{"formula": "TiCoGe", "sg": "P-62m", "case": "ε_biax = +0.8% in the (0001) plane", "xc": "DFT (PBEsol)", "net magnetic moment μ [Bohr magnetons per atom]": 0.1}
{"formula": "In2BiBr", "sg": "Imm2", "case": "ε_biax = +0.75% in the (001) plane", "xc": "PET-OMat-S (machine-learned potential)", "remark": "doubtful: it relaxed to a cell whose proportions differ from the given one's by over 8%", "average volume per atom [Å³ per atom]": 33}
{"formula": "TiLi2Al", "sg": "Fm-3m", "xc": "DFT-LDA", "D(E) averaged from about 0.2 eV below to about 0.2 eV above EF [states/eV per atom]": 0.549, "average Fermi velocity [10⁵ m/s]": 3.489}
{"formula": "TiSiC2", "sg": "P63mc", "xc": "DFT-LDA", "average volume per atom [Å³ per atom]": 11}